Calculated properties

* β-Si3N4(0001) with 6.0 OH and 6.0 NH per nm², carrying the product of O-H* + Ru(tmm)(CO)3 → O-Ru(CO)3(tmm·H)*, H2 adsorbed, lateral cell area: 1.50 nm²: rev-vdW-DF2//r2SCAN+rVV10 (remark: not checked against measurements; the slab has a lower form) adsorption energy for molecular (undissociated) adsorption, negative if favorable -0.08 eV
* hydroxylated monoclinic ZrO2 (-111) surface with a bridging OH density of 4.5 nm⁻², MoCl5 adsorbed on a full inhibitor layer of butanethiol (bound by BuSH + OH* → C4H9S* + H2O; 3.0 per nm²), lateral cell area: 1.33 nm²: HSE06-D3(BJ)//r2SCAN+rVV10 (remark: not checked against measurements) adsorption energy for molecular (undissociated) adsorption, negative if favorable -2.66 eV
* pristine Mo(110), MoCl5 adsorbed on a full inhibitor layer of acetylacetone (enol) (bound by Hacac → C5H7O2* + ½ H2; 3.3 per nm²), less one molecule per cell,, lateral cell area: 1.54 nm²: rev-vdW-DF2//r2SCAN+rVV10 (remark: not checked against measurements) adsorption energy for molecular (undissociated) adsorption, negative if favorable -2.92 eV
* pristine (100) surface of TiN, MoOF4 adsorbed, lateral cell area: 1.16 nm²: RPBE//r2SCAN+rVV10 (remark: not checked against measurements) adsorption energy for molecular (undissociated) adsorption, negative if favorable -2.81 eV
* OH-terminated amorphous HfO2 (6.7 OH nm⁻²), MoOCl4 adsorbed, lateral cell area: 1.19 nm²: r2SCAN+rVV10 (remark: not checked against measurements; includes a rearrangement of the surface; one patch of a glass that a learned potential made) adsorption energy for molecular (undissociated) adsorption, negative if favorable -2.16 eV
* bare W(110), triethylaluminium adsorbed on a full inhibitor layer of (dimethylamino)trimethylsilane (bound by SiMe3(NMe2) → SiC5H14N* + ½ H2; 2.0 per nm²), 1.48 nm² cell: r2SCAN+rVV10 (remark: not checked against measurements) adsorption energy for molecular (undissociated) adsorption, negative if favorable -0.67 eV
* amorphous SiO2 with 4.1 OH per nm², trichloro(cyclopentadienyl)hafnium adsorbed on a full inhibitor layer of acetic acid (bound by AcOH + OH* → C2H3O2* + H2O; 3.4 per nm²), 1.45 nm² cell: r2SCAN+rVV10 (remark: not checked against measurements; one patch of a glass that a learned potential made; the slab has a lower form) adsorption energy for molecular (undissociated) adsorption, negative if favorable -0.92 eV
* OH-terminated amorphous Al2O3 (7.2 OH nm⁻²), Mo(CO)6 adsorbed on a full inhibitor layer of HCOOH (bound by HCOOH + OH* → CHO2* + H2O; 4.5 per nm²), less one molecule per cell,, lateral cell area: 1.11 nm²: r2SCAN+rVV10 (remark: not checked against measurements; one patch of a glass that a learned potential made; the slab has a lower form) adsorption energy for molecular (undissociated) adsorption, negative if favorable -0.68 eV
* bare Ru(0001), bis(ethylcyclopentadienyl)ruthenium adsorbed on a full inhibitor layer of 1,3-dimethylimidazol-2-ylidene (bound by IMe → C5H7N2* + ½ H2; 3.8 per nm²), less one molecule per cell,, 1.57 nm² cell: optB88-vdW//r2SCAN+rVV10 (remark: not checked against measurements) adsorption energy for molecular (undissociated) adsorption, negative if favorable -1.19 eV
* amorphous MoO3 with 4.1 OH per nm² (a model of molybdenum's native oxide), MoCl5 adsorbed on a full inhibitor layer of aniline (bound by aniline + OH* → C6H6N* + H2O; 2.7 per nm²), 1.46 nm² cell: rev-vdW-DF2//r2SCAN+rVV10 (remark: not checked against measurements; one patch of a glass that a learned potential made) adsorption energy for molecular (undissociated) adsorption, negative if favorable -1.04 eV
* pristine Cu(111), tricarbonyl(trimethylenemethane)ruthenium adsorbed on a full inhibitor layer of trichloro(propyl)silane (bound by Si(nPr)Cl3 → SiC3H7Cl2* + Cl*; 2.0 per nm²), less one molecule per cell,, lateral cell area: 1.48 nm²: optB88-vdW//r2SCAN+rVV10 (remark: not checked against measurements) adsorption energy for molecular (undissociated) adsorption, negative if favorable -0.64 eV
* OH-terminated amorphous TiO2 (4.1 OH nm⁻²), tetrakis(dimethylamido)hafnium adsorbed on a full inhibitor layer of aniline (bound by aniline + OH* → C6H6N* + H2O; 2.7 per nm²), less one molecule per cell,, lateral cell area: 1.46 nm²: rev-vdW-DF2//r2SCAN+rVV10 (remark: not checked against measurements; one patch of a glass that a learned potential made) adsorption energy for molecular (undissociated) adsorption, negative if favorable -1.94 eV
* OH-functionalized 4H-SiC(0001) with one group on each top-layer Si atom, MoCl5 adsorbed, lateral cell area: 0.98 nm²: HSE06-D3(BJ)//r2SCAN+rVV10 (remark: not checked against measurements; on the hexagonally stacked one of this polytype's two terraces) adsorption energy for molecular (undissociated) adsorption, negative if favorable -0.61 eV
* clean NiSi(010) facet (space group No. 62 in the Pnma setting, shortest lattice vector b), MoOCl4 adsorbed, lateral cell area: 1.13 nm²: RPBE//r2SCAN+rVV10 (remark: not checked against measurements; the slab has a lower form) adsorption energy for molecular (undissociated) adsorption, negative if favorable -2.18 eV
* (0001)-oriented wurtzite ZnO with a hydroxyl-terminated surface carrying 5.6 bridged OH groups/nm², aniline adsorbed, lateral cell area: 1.08 nm²: r2SCAN+rVV10 (remark: not checked against measurements; includes a rearrangement of the surface; the polar slab has an unscreened field) adsorption energy for molecular (undissociated) adsorption, negative if favorable -1.69 eV
* OH-terminated amorphous Ta2O5 (4.7 OH nm⁻²), tetrakis(dimethylamido)hafnium adsorbed on a full inhibitor layer of butylphosphonic acid (bound by BuPO3H2 + OH* → PC4H10O3* + H2O; 4.7 per nm²), less one molecule per cell,, lateral cell area: 1.27 nm²: r2SCAN+rVV10 (remark: not checked against measurements; one patch of a glass that a learned potential made; the reference layer relaxed to a lower form; the slab has a lower form) adsorption energy for molecular (undissociated) adsorption, negative if favorable -0.90 eV
* 2×1-reconstructed Si(100) with both atoms of each dimer terminated by one H apiece, SnCl4 adsorbed, lateral cell area: 1.18 nm²: optB88-vdW//r2SCAN+rVV10 (remark: not checked against measurements) adsorption energy for molecular (undissociated) adsorption, negative if favorable -0.50 eV
* bare tetragonal W2N(001), of the β-Mo2N type, MoO2Cl2 adsorbed, 1.46 nm² cell: rev-vdW-DF2//r2SCAN+rVV10 (remark: not checked against measurements; its electronic state is in doubt; the slab has a lower form) adsorption energy for molecular (undissociated) adsorption, negative if favorable -6.04 eV